Computed values

crystal & symmetry & system & theory & maximum host-atom displacement [Å] \\
\hline
trigonal GaY3N4 & P3m1, No. 156 & neutral vacancy on the nitrogen sublattice (V_N) (site 2 of 4), 32 atoms/cell & PBE & 0.082 \\
rhombohedral Pb2SSe & R-3m, No. 166 & neutral native selenium interstitial (Se_i), 28 atoms/cell & PBE & 1.152 \\
rhombohedral GaAl3O6 & R3, No. 146 & neutral hydrogen interstitial (H_i), 40 atoms/cell & PBEsol & 0.228 \\
monoclinic SnPbSi4Ge6 & Pm, No. 6 & neutral native lead interstitial (Pb_i), 24 atoms/cell & PBE & 2.258 \\
hexagonal scandium monotelluride & P6_3/mmc, No. 194 & neutral native scandium interstitial (Sc_i), 32 atoms/cell & r2SCAN & 0.298 \\
Pd2BiSb & P-6m2 & neutral Sb interstitial, 32-atom cell & PBE & 2.576 \\
orthorhombic Ti3MoAl8 & Amm2, No. 38 & neutral carbon interstitial (C_i), 36 atoms/cell & r2SCAN & 0.101 \\
rhombohedral Sn4As3 & R-3m, No. 166 & neutral native tin interstitial (Sn_i), 28 atoms/cell & r2SCAN & 1.646 \\
trigonal GeSi2C2Sn & P3m1, No. 156 & neutral oxygen interstitial (O_i), 24 atoms/cell & PBEsol & 0.544 \\
rhombohedral RbLuOS & R3m, No. 160 & neutral native rubidium interstitial (Rb_i), 28 atoms/cell & PBE & 0.703 \\
ScInSi2O7 & C2 & neutral O vacancy (site 4 of 4), 33-atom cell & r2SCAN & 0.308 \\
Zn2TiO4 & P4322 & neutral H interstitial, 28-atom cell & r2SCAN & 0.318 \\
InGaMgO4 & R3m & neutral O interstitial, 28-atom cell & PBEsol & 0.817 \\
trigonal NbSSe & P3m1, No. 156 & neutral copper interstitial (Cu_i), 36 atoms/cell & PBE+D3(BJ) & 0.286 \\
monoclinic PtPdSe3S & P2_1, No. 4 & neutral native sulfur interstitial (S_i), 24 atoms/cell & rev-vdW-DF2 & 0.982 \\
GaAlP2 & P-4m2 & neutral Ga interstitial, 32-atom cell & PBE & 0.114 \\
monoclinic GaAlO3 & Cc, No. 9 & neutral native gallium interstitial (Ga_i), 30 atoms/cell & r2SCAN & 0.165 \\
monoclinic Al4SbPAs2 & Pm, No. 6 & neutral native arsenic interstitial (As_i), 32 atoms/cell & PBEsol & 1.058 \\
orthorhombic lithium chloride & Immm, No. 71 & neutral native chlorine interstitial (Cl_i), +1.6% biaxial strain in the (110) plane, 32-atom supercell & PBEsol & 1.166 \\
trigonal Nb2CN & P3m1, No. 156 & neutral hydrogen interstitial (H_i), 36 atoms/cell & r2SCAN & 0.123 \\
tetragonal Ba2ZrSnO6 & I4/m, No. 87 & neutral copper interstitial (Cu_i), 30 atoms/cell & PBE & 0.997 \\
rhombohedral MgRuN2 & R3m, No. 160 & neutral hydrogen interstitial (H_i), 28 atoms/cell & r2SCAN & 0.244 \\
rock-salt yttrium bismuthide & Fm-3m, No. 225 & neutral hydrogen interstitial (H_i), 32 atoms/cell & PBEsol & 0.271 \\
orthorhombic YSc2InN4 & Pmm2, No. 25 & neutral neon interstitial (Ne_i), +2% biaxial strain in the (001) plane of the ordered structure, 32-atom supercell & PBEsol & 0.418 \\